Computed values

1. Rh(NH₂)(OAc)₂ → Rh(OAc)₂ + NH₂ (gas phase): PBE0-D3(BJ)//ωB97X-D3(BJ) (remark: not checked against measurements) BDE(0 K) 1.81 eV
2. Ti-substituted Al site in an a-Al₂O₃ stack with Mo(110) electrodes on both sides and 6.2 more O per square nanometre, z = 2.3 Å from the electrode's outer plane, interface 1, 5 O coordination, 8.9×10¹³ cm⁻²: HSE06 (remark: one site in one model; includes another atom's leaving its site) defect-induced gain in Bader electrons of the electrode 0.23, net Bader charge of the Ti atom 1.97 e